DFT results

orthorhombic CaSbF5 [Cmcm] / G0W0 with spin-orbit coupling / calculated energy band gap: 8.13 eV
Ba3Ta2O8 [R-3m] / DD-RSH-CAM with spin-orbit coupling / calculated energy band gap: 7.66 eV
Pr2Hf2O7 [Fd-3m] / r²SCAN / calculated density: 8.09 g/cm^3 / energy above the convex hull of competing phases: -67 meV atom⁻¹
beta-silver metavanadate (100) [Cm] / r2SCAN+rVV10 / EA (semi-local DFT): 4.98 eV / ionization potential (semilocal DFT): 6.64 eV
trigonal LiCaNi2Ge2 (0001) [P-3m1] / RPA, on RPBE's structures / adsorption energy of CO in the random phase approximation: -0.84 eV
monoclinic Ba2Ru3O10 [C2/m] / r²SCAN / heat of formation: -1.67 eV per atom
monoclinic CsYW2O8 [C2/c] / r²SCAN / ε_elec from r2SCAN: 4.23
triclinic CuNi9O10 (10-3) [P-1] / r²SCAN / E_surf: 1.05 J/m²